DFT results

PBEsol gives C diffusion along the Σ11 [1-10] symmetric tilt boundary with a (113) boundary plane in fcc Ag (remark: the same calculation in r2SCAN missed its lab check) an interstitial C migration energy along [1-10] of 0.87 eV and an interstitial C migration energy along [33-2] of 1.07 eV.